Computed values

| compound | symmetry | system | method | remark | change in relaxed cleavage energy per osmium atom (energy of segregation from the crystal to the cleaved surface, negative means embrittlement) [eV] | relaxed (W_sep − W_sep,pure)/W_sep,pure [%] |
|---|---|---|---|---|---|---|
| iridium | Fm-3m | decohesion at a (111) layer of osmium atoms substituting for iridium, 1 Os per 4 primitive in-plane unit cells (planar density 3.91 × 10¹⁴ cm⁻²), electrically neutral cell, fracture plane between layers initially 2.22 Å apart | r2SCAN+rVV10 on r2SCAN geometries | the same calculation in r2SCAN missed its lab check | 0.27 | 2.8 |